{"formula": "indium titanate", "sg": "Pnma, orthorhombic", "case": "v_In center, site 4c at 0.1 0.25 0.08", "xc": "hybrid DFT (HSE06)", "remark": "further charges may be stable", "transition level above valence band (+3/+2) [eV]": 0.74, "transition level below conduction band (+3/+2) [eV]": 2.95, "transition level above valence band (+2/+1) [eV]": 1.39, "transition level below conduction band (+2/+1) [eV]": 2.31, "transition level above valence band (+1/-1) [eV]": 1.45, "transition level below conduction band (+1/-1) [eV]": 2.24}